First-principles data

Within harmonic transition-state theory on rev-vdW-DF2, the reaction TiF4* → TiF3* + F* on Al-terminated γ-TiAl(110) precovered with 8.8 CH3 per nm² (simulation cell of 1.37 nm² in the surface plane) (remark: this method missed its lab check on clean surfaces' barriers; the layer has a lower arrangement that the search missed; the barrier may be too high, as the path starts above the reactants' lowest state; the surface itself rearranges; the layer rearranges into a higher form than its reference, and a lower one may exist; the search may have missed a lower arrangement of the layer; may include a further rebuilding of the surface; the layer is metastable; any barrier to entering the layer is left out; may be too fast, as any rise to the separated fragments isn't counted) is found to have a base-10 logarithm of the reaction probability per incident gas molecule at 300 °C, if not blocked by the layer of -1.9.